| Compound | Symmetry | System | Functional | Result |
|---|---|---|---|---|
| Sc₂P₃N₇ | P4̄2₁m | conduction electrons | r2SCAN+SOC | Seebeck coefficient at 600 K (doping 1e+18 per cm³) -615 μV/K; Seebeck coefficient at 600 K (doping 1e+19 per cm³) -418 μV/K; Seebeck coefficient at 600 K (doping 1e+20 per cm³) -226 μV/K; Seebeck coefficient at 600 K (doping 1e+21 per cm³) -75 μV/K |
| ordered ZnTe₀.₅Se₀.₅ | P3m1 | - | r2SCAN and r2SCAN+rVV10 | largest Pockels coefficient 3.41 pm/V; largest n3r 65.7 pm/V; largest n3r over the permittivity along the field 6.50 pm/V |